formula  symmetry  case  theory  remark  result
HfN  Fm-3m  Ru migration by the vacancy mechanism, on N's site, paired with a vacancy of N  HSE06 on r²SCAN geometries  not checked against measurements; a hybrid on so coarse a k-mesh is unreliable in a metal; activation energies built on it missed their lab check  3D migration barrier 3.11 eV
polar orthorhombic (Pca21) Hf0.5Zr0.5O2 with Nb on 12.5% of the cation sites and N on 6.25% of the anion sites  -  stress-free, one quasi-random Hf14Zr14Nb4O60N4 cell  LDA  -  direction-averaged clamped-strain static permittivity 25.1; clamped static relative permittivity along a (long axis) 22.1; static dielectric constant along b at fixed strain 27.2; ε_cc(0) at fixed strain, c being the polar axis 25.9